According to DFT-HSE06, the beryllium-phosphorus pair (Be_In–P_In) in indium phosphide (InP) (charge-state-specific ground-state geometry) has a (0/-) thermodynamic transition level above the valence band edge of 1.25 eV, a pressure dependence of the (0/-1) level above E_V, d(E_T − E_V)/dP of 19 meV/GPa and a pressure coefficient of E_C − ε(0/-1) of 70 meV/GPa. At the DD-r2SCAN level, the nitrogen-nitrogen pair (N_O–N_O) in baddeleyite-type hafnium oxide (charge-state-specific ground-state geometry) (remark: the spin is unsure; its two charges lie on unlike sites or axes; not checked against measurements) shows a (3+/2+) thermodynamic transition level above the valence band edge of 2.42 eV, a pressure dependence of the (+3/+2) level above E_V, d(E_T − E_V)/dP of 4 meV/GPa and a pressure coefficient of E_C − ε(+3/+2) of 4 meV/GPa. According to DFT-r2SCAN, the titanium-nitrogen pair (Ti_Si–N_i) in 4H-silicon carbide (P6_3mc, hexagonal) (charge-state-specific ground-state geometry) (remark: not checked against measurements) has a (0/-) thermodynamic transition level above the valence band edge of 1.10 eV, a pressure dependence of the (0/-1) level above E_V, d(E_T − E_V)/dP of 12 meV/GPa and a pressure coefficient of E_C − ε(0/-1) of -10 meV/GPa. At the DFT-HSE06 level, the magnesium-vacancy pair (Mg_Ga–V_Ga) in beta-gallium oxide (Ga sites: CN = 4 to O, d_avg = 1.84 Å, and CN = 4 to O, d_avg = 1.84 Å, M = 1 μB (q = +1), 2 μB (q = 0), metastable at q = 0) (remark: the same atoms are lower as another defect; one charge is never the lowest (negative U); the pair isn't bound at some charges) shows a (+/0) thermodynamic transition level above the valence band edge of 1.69 eV and a (+/0) thermodynamic transition level below the conduction band edge of 2.52 eV. According to DD-RSH-CAM, Er on Li's site in ferroelectric LiNbO3 (R3c) (remark: 4f levels left out) has a (2+/+) thermodynamic transition level above the valence band edge of 5.12 eV and a (2+/+) thermodynamic transition level below the conduction band edge of 1.07 eV.